Calculations on CaLa2Ga3 [P4/mmm] (+2.4% uniaxial strain along [001]) with BEEF-vdW (remark: doubtful) yield a total energy per atom referenced to zero strain of 1.223 meV atom⁻¹.
With DFT-LDA, we obtain for Ca2RbCl5 [Immm] (sheared by +2.4% between the [010] and [100] axes) a total energy per atom referenced to zero strain of 0.418 meV atom⁻¹ and a shearing stress of 0.224 GPa.
Calculations on rhombohedral GaLaO3 [R-3c] (ε_biax = +1.2% in the (0001) plane) with PET-OMat-S (machine-learned potential) yield a total energy per atom referenced to zero strain of 3.635 meV atom⁻¹ and an avg. in-plane stress (+ = tension) of 3.917 GPa.
Calculations on AlGa3N4 [P3m1] (ε_biax = -1.2% in the (0001) plane) with PET-MAD-S 1.6 (machine-learned potential) yield a total energy per atom referenced to zero strain of 4.484 meV atom⁻¹ and an avg. in-plane stress (+ = tension) of -5.471 GPa.
Calculations on Al3NPAs [Imm2] ([010] axis strained by +1%, remaining dimensions unchanged) with DFT (PBEsol) yield a total energy per atom referenced to zero strain of 0.959 meV atom⁻¹ and a σ (uniaxial, tension positive) of 1.841 GPa.
Calculations on MgHgGe2As4 [I-4] (-2.4% uniaxial strain along [001]) with PET-OMAD-S (machine-learned potential) yield a total energy per atom referenced to zero strain of 1.791 meV atom⁻¹ and a σ (uniaxial, tension positive) of -0.949 GPa.
With DFT (PBEsol), we obtain for zircon (ZrSiO4) (ε_biax = +2% in the (110) plane) a total energy per atom referenced to zero strain of 8.106 meV atom⁻¹ and an avg. in-plane stress (+ = tension) of 6.075 GPa.
Calculations on Mg2CaSb2 [P-3m1] (ε_biax = +1% in the (0001) plane) with PET-OMat-S (machine-learned potential) yield a total energy per atom referenced to zero strain of 1.620 meV atom⁻¹ and an avg. in-plane stress (+ = tension) of 0.885 GPa.
With SevenNet-0 (machine-learned potential), we obtain for Cd4Hg2S3TeSe2 [Cm] (-2.4% biaxial strain in the (001) plane) a total energy per atom referenced to zero strain of 7.176 meV atom⁻¹ and an avg. in-plane stress (+ = tension) of -1.637 GPa.
Calculations on Zn3Hg2MgTe6 [P3m1] ([0001] axis strained by -3.6%, remaining dimensions unchanged) with r2SCAN meta-GGA yield a total energy per atom referenced to zero strain of 11.35 meV atom⁻¹ and a σ (uniaxial, tension positive) of -3.257 GPa.
Calculations on AgNaBeSiSe4 [I-4] ([110] axis strained by -2.4%, remaining dimensions unchanged) with r2SCAN meta-GGA yield a total energy per atom referenced to zero strain of 2.989 meV atom⁻¹ and a σ (uniaxial, tension positive) of -1.759 GPa.
With PET-MAD-S 1.6+D3(BJ) (machine-learned potential), we obtain for NiCaF6 [R-3] ([1-100] axis strained by +4.5%, remaining dimensions unchanged) a total energy per atom referenced to zero strain of 3.424 meV atom⁻¹ and a σ (uniaxial, tension positive) of 1.964 GPa.
Calculations on Al2CaO4 [P21/m] (+2.4% uniaxial strain parallel to [100]) with rigid-ion Morse (force field) yield a total energy per atom referenced to zero strain of 5.737 meV atom⁻¹ and a σ (uniaxial, tension positive) of 7.361 GPa.
Calculations on cotunnite HfO2 (under biaxial strain of +2.4% in the (001) plane, other dimensions fixed) with DFT (PBEsol) yield a total energy per atom referenced to zero strain of 19.25 meV atom⁻¹ and an avg. in-plane stress (+ = tension) of 12.33 GPa.
With DFT-LDA, we obtain for CdN6 [C2] (+2.4% uniaxial strain parallel to [100]) a total energy per atom referenced to zero strain of 0.841 meV atom⁻¹ and a σ (uniaxial, tension positive) of 0.830 GPa.
Calculations on PtSn2S4Se2 [C2/m] (ε_biax = +1% in the (100) plane) with PET-OMat-S+D3(BJ) (machine-learned potential) yield a total energy per atom referenced to zero strain of 0.852 meV atom⁻¹ and an avg. in-plane stress (+ = tension) of 0.603 GPa.
With WC, we obtain for SnBe2GeAs4 [I-4] (ε_biax = +2% in the (001) plane) a total energy per atom referenced to zero strain of 6.165 meV atom⁻¹ and an avg. in-plane stress (+ = tension) of 2.356 GPa.
With DFT (PBEsol), we obtain for beta-TiAl2O5 [Cmcm] (-2% uniaxial strain parallel to [001]) a total energy per atom referenced to zero strain of 3.215 meV atom⁻¹ and a σ (uniaxial, tension positive) of -5.203 GPa.
Calculations on MgRb2CsBr5 [Immm] (ε_biax = -1.5% in the (100) plane) with DFT (PBEsol) yield a total energy per atom referenced to zero strain of 2.014 meV atom⁻¹ and an avg. in-plane stress (+ = tension) of -0.620 GPa.
With DFT (PBEsol), we obtain for Cd4HgS4Te [Imm2] (+2% biaxial strain in the (001) plane) a total energy per atom referenced to zero strain of 2.897 meV atom⁻¹ and an avg. in-plane stress (+ = tension) of 0.865 GPa.
With GFN1-xTB (tight binding), we obtain for Ga4NP2As [I-42m] (+5.4% shear strain between [110] and [001]) a total energy per atom referenced to zero strain of 9.251 meV atom⁻¹ and a shearing stress of 2.740 GPa.
Calculations on CdHOBr [P63mc] (+1.5% biaxial strain in the (0001) plane) with SevenNet-0+D3(BJ) (machine-learned potential) yield a total energy per atom referenced to zero strain of 1.817 meV atom⁻¹ and an avg. in-plane stress (+ = tension) of 1.158 GPa.
Calculations on BaMgAl [I4/mmm] (+2% uniaxial strain along [110], other dimensions held) with PET-OMAD-S (machine-learned potential) yield a total energy per atom referenced to zero strain of 1.715 meV atom⁻¹ and a σ (uniaxial, tension positive) of 0.869 GPa.
Calculations on Cu4Cs4Te3Se [Cm] (-1.5% uniaxial strain parallel to [100]) with r2SCAN meta-GGA yield a total energy per atom referenced to zero strain of 0.488 meV atom⁻¹ and a σ (uniaxial, tension positive) of -0.251 GPa.